First-principles data

With HSE06 on r²SCAN geometries, we obtain for an O atom (of a hydroxyl; neighbours Zn at 2.01 Å (which has 4 O), Zn at 2.14 Å (4 O), In at 2.49 Å (6 O); H at 0.976 Å; 0.98 Å from the defect) at interstitial H (charge +1; as a hydroxyl; nearest metals Zn at 2.4 Å, Zn at 2.4 Å, Zn at 2.6 Å, Zn at 2.6 Å and In at 2.7 Å) in amorphous In-Zn oxide (In:Zn = 1:5) (remark: such values missed their lab check; a learned potential made the glass) a nuclear quadrupole coupling constant C_Q of ¹⁷O of -5.52 MHz and an EFG asymmetry parameter η of 0.02.
Calculations on C2H5 adsorbed on Ru(0001) precovered with 1.3 PhEt per nm² (1.59 nm² cell, PhEt: ethylbenzene) with rev-vdW-DF2 yield a net Bader charge of the adsorbate of -0.32 e, an adsorption-induced work function shift Δφ of -0.18 eV and a maximum harmonic vibrational wavenumber of the adsorbate of 3009 cm⁻¹.
Calculations on RuSi [Pm-3m] (in shear on (110) along [001], other stresses relaxed) with r²SCAN (remark: past the first instability in r2SCAN) yield a relative change in shear-plane spacing at 14% shear strain of 2.0 %, a relative change in shear-plane spacing at 17.5% shear strain of 3.2 %, a relative change in shear-plane spacing at 21% shear strain of 4.6 %, a relative change in shear-plane spacing at 24.5% shear strain of 6.0 %, a relative change in shear-plane spacing at 28% shear strain of 7.3 % and a relative change in shear-plane spacing at 31.5% shear strain of 8.7 %.
Calculations on an O atom (in CH4GaO; bonded to H and Ga, and to Ga of the surface; accepting an H bond from O) of the adsorbed product of the step O-GaMe2* + H2O → O-GaMe(OH)* + CH4 (earlier: GaMe3 binds at O-H and loses Me as CH4) on (010)-oriented β-Ga2O3 with a hydroxylated surface (terminal OH: 5.8 × 10¹⁴ cm⁻², bridging OH: 5.8 × 10¹⁴ cm⁻²) (at a coverage of 0.73/nm²) with PBEsol ΔSCF on r²SCAN+rVV10 geometries (remark: not checked against measurements; the product may have lower forms) yield an oxygen 1s core-electron binding energy shift (ΔCEBE) from O bonded to 2 H in gaseous H2O of -2.65 eV.
With PBEsol on rescaled r²SCAN geometries, we obtain for an isolated 0.55 nm thick (001) slab of HfSi2 [Cmcm, no. 63] (thickness of 3 atomic planes) (remark: not checked against measurements) a formation energy per atom relative to the parent bulk crystal at 0 K of 0.686 eV/atom and an energy relative to bulk, normalised to the nominal surface area (T = 0 K) of 1.88 J/m2.
Calculations on a Pt atom occupying a Si lattice site in 3C-SiC (3C polytype, charge -1, spin 3/2, about Td symmetry, nucleus: Si with 4 C at 1.85 to 1.90 Å, 3.1 Å from the atom with the most spin, mean of 12 alike) with PBEsol on HSE06 geometries yield a local spin population from Voronoi analysis of 0.032 electrons.
Calculations on Ga at the Al site near the Al0.25Ga0.75N(0001) interface with Al2O3 on top (a-Al2O3/Al0.25Ga0.75N(0001) Ga-face, interface 1, 1.7 Å into the a-Al2O3, site bonded to 5 O) with HSE06 (remark: one site in one model) yield a net spin magnetic moment in charge state -1 of 1 μ_B, a closest-neighbor bond length of the Ga atom, to O, charge state -1 of 1.900 angstrom, a net atomic charge on the Ga atom from IAO population analysis, charge state -1 of 0.86 e and a largest Hirshfeld-projected spin on any one atom, an Ga atom, charge state -1 of 0.36 μ_B.
With HSE06 ΔSCF on r²SCAN geometries, we obtain for a pair made of a Sc atom occupying a Ga lattice site and a Sn atom occupying a Ga lattice site in GaN (charge +1, atom: N with 2 Ga at 1.95 to 1.96 Å, 1 Sn at 2.03 Å and 1 Sc at 2.10 Å, 2.0 Å from the defect) (remark: such values missed their lab check) a ΔEB(N 1s) relative to the perfect crystal of 0.48 eV.
Calculations on carbon trapped by the zirconium vacancy in ZrSi2 [Cmcm, no. 63] (C adjacent to 3 Si and 1 Zr, E_f(vacancy) included, reference states: C(diamond) for the solute, pure Zr for the removed atom) with r²SCAN (remark: not checked against measurements) yield an E_sol (no ZPE) of 5.11 eV.
With r²SCAN, we obtain for N on Se's site next to a vacancy of Se in zinc-blende ZnSe [F-43m] (in its lowest form at each charge) (remark: not checked against measurements) a minimum principal component of the elastic dipole tensor, charge state +1, Fermi level at the valence band maximum (positive for expansion) of -4.8 eV, an intermediate principal value of the force dipole tensor (elastic dipole, positive for dilation of the crystal) in the +1 charge state, EF at the valence band top of -4.6 eV and a highest principal component of the elastic dipole tensor, P_max (charge state +1, Fermi level at the valence band maximum, positive for expansion of the host) of -1.6 eV.
Calculations on B3-type AlN with cation-site occupancies of 4.17% Ga and 4.17% Gd (zero pressure, one Al44Ga2Gd2N48 SQS) with r²SCAN+rVV10 yield an average Bader charge of Al of 2.49 e, an average Bader charge of Gd of 1.85 e, an average Bader charge of Ga of 1.62 e and an average Bader charge of N of -2.43 e.
With harmonic transition-state theory on RPBE//rev-vdW-DF2, we obtain for the reaction Rh(C2H4)2(acac)* → Rh(C2H4)(acac)* + C2H4* on Rh(111) precovered with 15.9 Zn per nm² (1.57 nm² cell, acac: acetylacetonate) (remark: may be too fast, as any rise to the separated fragments isn't counted) a log10 of the reactive sticking coefficient at 300 °C of -19.1.
Calculations on a Zn atom (bonded to 4 O; 3.59 Å from the defect) at an O vacancy (charge +2; the missing O was bonded to 1 In and 3 Ga; nearest metals Ga at 2.1 Å, Ga at 2.2 Å, Ga at 2.3 Å, In at 2.5 Å and Ga at 3.1 Å) in a-In–Ga–Zn–O with cation ratio In:Ga:Zn = 1:4:1 with HSE06 on r²SCAN geometries (remark: such values missed their lab check; a learned potential made the glass; includes a lasting rearrangement of the glass; the sign means little, as η is near 1) yield a C_Q(⁶⁷Zn) of 15.0 MHz.
With r²SCAN+rVV10, we obtain for a normal Si-O bond close to the Si(001)/SiO2 interface (0.5 Å into the Si from interface 1, total charge 0, reaction: Si-O + H2 → Si-H + H-O) (remark: one path at one site in one model; not checked against measurements) an activation barrier in the forward direction of 2.09 eV, a reverse activation energy of 1.10 eV and an EFS − EIS of 0.99 eV.
With HSEsol, we obtain for a pair made of an Al atom occupying a Ge lattice site and a Ga atom occupying a Ge lattice site in rutile GeO2 [P4_2/mnm, no. 136] (ground-state configuration in each charge state) (remark: the pair may not be bound; not checked against measurements) an E(−/2−) - E_VBM of 0.78 eV, a pressure coefficient of the (-1/-2) transition level relative to the valence band maximum of 4 meV/GPa and a pressure derivative of the (-1/-2) level depth below the conduction-band minimum of 48 meV/GPa.
Calculations on the reaction La-O + HCl → La-Cl + H-O of one molecule with one La-O bond in amorphous La2Si2O7 (at one 2.64 Å bond picked as typical, with the attacked La bonded to 8 O, and the leaving O to 1 Si and 3 La at angles of 94°, 98° and 113° to the bond) with r²SCAN+rVV10 (remark: a learned potential made the glass; other bonds change too; the molecule falls apart with no barrier; the attacked bond doesn't fully break) yield a ZPE-corrected minus uncorrected reaction energy (both measured from the free gas and the empty glass) of 0.13 eV.
Calculations on ZrI4* dissociation to ZrI3* + I* on the (110) face of Al-terminated D0₂₃ (ZrAl3-type) ZrAl3 with harmonic transition-state theory on r²SCAN+rVV10//rev-vdW-DF2 (remark: the same calculation in rev-vdW-DF2 missed its lab check on barriers) yield a log10 k_fwd (s⁻¹) at 200 °C of 6.3, a log10 k_fwd (s⁻¹) at 300 °C of 7.5, a log10 k_fwd (s⁻¹) at 400 °C of 8.3, a common logarithm of the rate constant of the back reaction in s⁻¹ per site, at 300 °C and unit coverages of 7.6 and a log10 of the reactive sticking coefficient at 300 °C of 0.0.
With LAK on r²SCAN geometries, we obtain for substitutionally Mo-doped MgZnO2 (Pmc21, 6.25% of Zn sites, 1.3×10²¹ cm⁻³) (ordered alloy, periodic array of neutral dopants, at the undoped r2SCAN lattice, site symmetry 1, no spin-orbit coupling) (remark: not checked against measurements; another form is close in energy, and other methods may prefer it; its carriers are neither clearly free nor bound) an EV(doped) − EV(undoped) with the host cores aligned of -0.055 eV, an unfolded spectral weight of the valence band maximum of 90 %, an atom-projected weight of Mo at the valence band edge EV of 0.2 % and a VB edge exchange splitting (minority spin minus majority spin) of 0.015 eV.
Calculations on perovskite BaZrO3 with 1 substitutional Y_Zr and 1 interstitial H in 8 formula units (lowest-energy configuration found, zero stress, space group P1, pseudocubic axes with a ≤ b ≤ c) with LDA (remark: the same calculation in PBEsol on the r2SCAN+rVV10 structure missed its lab check) yield a high-frequency dielectric constant along a of 4.82, an ε^∞_bb of 4.76 and an optical dielectric constant along the c axis of 4.86.
With RPBE//rev-vdW-DF2, we obtain for the reaction Ni(tmeda)Cl2* → Ni(CH3N(CH2)CH2CH2N(CH3)CH3)Cl2* + H* on Ni/Si-terminated NiSi(111) precovered with 3.9 I per nm² (1.54 nm² cell, tmeda: tetramethylethylenediamine) (remark: the barrier may be too high, as the path starts above the reactants' lowest state; the barrier may be too low, as DFT didn't follow the whole path; may be bound too weakly, as this method favours another spin; the reactant is unbound in this method, so this means little) an activation energy (Ea) relative to the adsorbed reactant state of 2.03 eV.
Calculations on a pair made of an Y atom occupying a La lattice site and an O vacancy in hexagonal La2O3 [P-3m1, no. 164] (charge +2, on the O site with 4 La at 2.37 to 2.45 Å, atom: Y with 6 O at 2.26 to 2.39 Å, part of the defect) with r²SCAN ΔSCF (remark: such values missed their lab check, which had only other elements) yield an Y 3d XPS chemical shift vs. Y on the La site (q = 0) of -0.11 eV, an initial-state term of ΔEB(Y 3d) (reference: Y on the La site, defect charge 0) of -0.18 eV and a core-hole screening contribution to the Y 3d binding-energy shift with respect to substitutional Y_La with charge 0 of 0.07 eV.
Calculations on hydrolysis of the Al–P bond in the AlP cluster model AlCl2(H2O)-PH2 by H2O in aqueous solution (+3 explicit H2O, pure H2O, hydrolysis) with r²SCAN-D4/SMD//B3LYP-D4 (remark: this method missed its lab check; the metal has fewer neighbors than in many solids, so may react far more easily than its film; the metal may hold too few waters; ωB97M-V's barriers on metals are below measured ones) yield a ΔG‡(25 °C, largest rise from reactants or any earlier minimum) of 22.3 kJ/mol and a log10 of the pseudo-first-order Eyring rate constant per bond in s⁻¹ at 25 °C in pure water of 8.9.
Calculations on (0001)-oriented wurtzite Al0.67Sc0.33N sandwiched between bottom Pt(111) and top Au(111) in short circuit (8 cation planes thick, ordered alloy with zigzag chains of the rarer cation, fcc Pt and fcc Au strained to fit the film, abrupt single-domain model, polarized toward the top interface, planes counted from the interface that the polarization points away from) with r²SCAN+rVV10 (remark: not checked against measurements) yield a LDOS at EF (cation plane 7) of 0.0049 per eV per cation and a LDOS at EF (cation plane 8) of 0.024 per eV per cation.
With LAK with a full core hole on r²SCAN geometries, we obtain for an O atom (neighbours Ga at 1.84 Å (which has 4 O), Zn at 2.00 Å (4 O), In at 2.25 Å (6 O)) in a-In–Ga–Zn–O with cation ratio In:Ga:Zn = 3:1:2 (non-defective cell, melt-quench realization 5, spectrum broadened by 1 eV, photon energies calibrated using the experimental ZnO peak) (remark: not checked against measurements; a learned potential made the glass) a maximum cross-section σ_max of the 1st of 2 O K-edge absorption peaks of 1.27 Mb and an O K-edge XAS intensity at the top of peak 2 of 2 (as a cross section) of 0.45 Mb.
With r²SCAN with HSE06 band edges, we obtain for Ba on Ga's site in luzonite Ga3AlAs4 [P-43m] (an ordered alloy) (remark: this method missed its lab check on levels) a ZPL energy for electron capture by the 0 charge state of 0.93 eV, a Franck–Condon relaxation energy on electron trapping by the 0 charge state of 0.26 eV, an average phonon energy for electron capture in charge state 0 of 17 meV, a classical ΔEb for nonradiative electron capture at charge 0 of 0.44 eV and a spectral width of the emission at T = 300 K (e⁻ capture, initial q = 0) of 0.28 eV.
With RPBE//rev-vdW-DF2, we obtain for the reaction CoCp2* → Co(Cp)* + (Cp)* on Co/Si-terminated CoSi(100) precovered with 20.5 Co per nm² (1.56 nm² cell) (remark: may include the slab's own magnetism; it may split as it lands; the path may rise further; only an estimate, as no saddle converged) an activation energy (Ea) relative to the adsorbed reactant state of 1.65 eV.
With HSE06 on r²SCAN+rVV10 geometries, we obtain for Pca2₁ ZrO2 with 6.25% In on cation sites, compensated by vacancies on 1.56% of O sites (uniform switching with polar-spacer interchange, (111) film, ε_biax = -2%, one quasirandom Zr30In2O63 cell) (remark: not checked against measurements) a polarization reversal barrier of 25.2 meV per formula unit.
Calculations on a Co atom occupying a Ti lattice site in anatase TiO2 (charge -1, spin 2, about Cs symmetry, nucleus: Ti with 6 O at 1.92 to 1.99 Å, 3.7 Å from the atom with the most spin) with HSE06 (remark: hardly checked against measurements for such a metal) yield a ⁴⁷Ti isotropic hyperfine coupling constant of -1.10 MHz and a dipolar hyperfine constant T for ⁴⁷Ti (A∥ = a_iso + 2T) of -0.31 MHz.
With r²SCAN, we obtain for an O atom (neighbours In at 2.11 Å (which has 6 O), In at 2.16 Å (6 O), Zn at 2.27 Å (5 O), In at 2.32 Å (6 O)) in amorphous In-Ga-Zn oxide (In:Ga:Zn = 3:2:1) (defect-free, quenched sample 3) (remark: not checked against measurements; a learned potential made the glass) an O 1s binding energy shift in the initial-state approximation, relative to the O mean in the pristine film of -0.13 eV.
With transition-state theory on ωB97M-V//r²SCAN+rVV10 with a CCSD(T) cluster correction, we obtain for the reaction SnH4(g) + H* → SnH3* + H2(g) (exchange with a surface group; the molecule's Sn atom gives one of its own H atoms to the leaving group, and takes the surface's) at a surface Si atom at a step's edge on H-passivated Si(001)-(2×1) with nonrebonded SB step edges (surface supercell of 4.73 nm²) (remark: not checked against measurements) a base-10 logarithm of the per-site rate (s⁻¹, per free site) of barrier crossing from the gas at 1 Torr and 400 °C of -9.3, a base-10 logarithm of the per-site rate (s⁻¹, per free site) of barrier crossing from the gas at 1 Torr and 600 °C of -6.1, a base-10 logarithm of the per-site rate (s⁻¹, per free site) of barrier crossing from the gas at 1 Torr and 800 °C of -4.0, a base-10 logarithm of the per-site rate (s⁻¹, per free site) of barrier crossing from the gas at 1 Torr and 1000 °C of -2.5, a log10 k (s⁻¹) for barrier crossing from the adsorbed state, 400 °C of -2.0 and a log10 k (s⁻¹) for barrier crossing from the adsorbed state, 600 °C of 1.6.
Calculations on an O vacancy plus 2 F close to the interface between Al2O3 and 4H-polytype SiC(0001) (0.8 Å inside the amorphous Al2O3 layer from interface 1, which it forms with the Si face ((0001)) of 4H-SiC) with HISS (remark: one site in one model; a lower structure may be missing; includes a wider rearrangement of the stack; not checked against measurements) yield a binding energy (positive if bound) relative to 2 free F atoms (Fermi level at the VBM of 4H-SiC) of 8.25 eV.
Calculations on Pca2_1 ZrO2 with 12.5 cat.% Al clustered on adjacent cation sites and compensating V_O on 3.12% of O sites (zero stress, Zr28Al4O62 supercell, single domain, axis 1 ∥ long axis, axis 3 ∥ P (fluorite reference)) with GGA-PBEsol (remark: not checked against measurements) yield an elastic modulus C44 of 68 GPa, an elastic modulus C55 of 45 GPa and an elastic modulus C66 of 90 GPa.